DFT results

According to DFT (r2SCAN), Ga on As's site near the interface of Al2O3 on cation-terminated In0.5Ga0.5As(001) (2.6 Å into the In0.5Ga0.5As from interface 1, the upper cation-terminated (001) face of In0.5Ga0.5As against Al2O3, at a site bonded to 2 Ga + 2 In) (remark: one site in one model; shallow levels aren't counted; includes a wider rearrangement of the stack; its depth differs with its charge) has an equilibrium charge state with EF = E_VBM of In₀.₅Ga₀.₅As of 2 e and a favored charge state under n-type-limit conditions, EF = EC of In₀.₅Ga₀.₅As of 0.00 e.